First-principles data

palladium tetrafluoride [Fdd2] / HSE06 / optical permittivity ε_opt: 3.27 / refractive index n: 1.81 / birefringence δ: 0.195 / normal-incidence reflectivity from ε_∞: 0.083 / electronic polarizability: 6.44 Å³ per formula unit
barium thiocyanate [C2/c] / r2SCAN / 1D u_rms(Ba) at 298 K: 0.133 Å / 1D u_rms(C) at 298 K: 0.156 Å / 1D u_rms(N) at 298 K: 0.169 Å / 1D u_rms(S) at 298 K: 0.228 Å
IrS2 [Pnma] / r2SCAN / strongest IR peak position: 236 1/cm / infrared intensity I_IR of the strongest IR-active phonon: 56.8 km/mol / IR intensity summed over all modes: 383 km/mol / largest ω_LO among the polar modes: 478 1/cm
Ba2Ge2Se5 [Pnma] / r²SCAN+rVV10 / r.m.s. amplitude of vibration of selenium parallel to the a axis at 298 K: 0.117 Å / root-mean-square displacement of selenium atoms along b at 298 K: 0.121 Å / u_rms,∥c(Se, 298 K): 0.123 Å